At the HSE06 level, the (010) face of TlF$_{3}$ in Pnma (7.1 Å thick film) shows an ionization potential (IP) of 11.0 eV.
According to HSE06, the (11-20) face of WCo in R-3m (5.4 Å thick film) has a magnetic moment of 0.8 Bohr magnetons per atom.